DFT results

When monoclinic RbKSb2S4 (C2, No. 5) ((001)-plane biaxial strain: +1.6%) is calculated with HSE06 hybrid DFT, the calculated minimum direct band gap is 2.566 eV, the E_strained − E_unstrained is 1.275 meV/atom and the ⟨σ∥⟩ (tension positive) is 0.381 GPa.
We ran r2SCAN+D3(BJ)-ATM on moganite (SiO2) (C2/c, No. 15) ((010) in-plane biaxial strain of +1.5%, no out-of-plane cell relaxation) and found that its E_strained − E_unstrained is 1.702 meV/atom and its ⟨σ∥⟩ (tension positive) is 1.432 GPa.
We ran GGA-PBEsol on orthorhombic W2Re intermetallic (Cmmm, No. 65) and found that its formation energy per atom is 0.06 eV/atom.
When tetragonal Cu4BP (P4/mmm, No. 123) (constrained to the Ni4BP lattice) is calculated with r2SCAN meta-GGA, the bulk resistivity × MFP, c direction is 6.570 10⁻¹⁶ Ω m².
When monoclinic Ga3PAsSb (Cm, No. 8) is calculated with r2SCAN meta-GGA, the K0 is 70 GPa.
When tetragonal TiRuNiAl intermetallic (P4mm, No. 99) (constrained to the TiRuRhAl lattice) is calculated with GGA-PBEsol, the N(E) within ~0.2 eV of EF is 0.567 states/eV per atom and the average band velocity magnitude at EF is 2.966 10⁵ m/s.
When TiTa2C3 (Immm) is calculated with GGA-PBEsol, the N(E) within ~0.2 eV of EF is 0.300 states/eV per atom.
When AgZn2AlSe4 (I-42m) is calculated with vdW-DF3-opt2, the formation energy per atom is -0.67 eV/atom.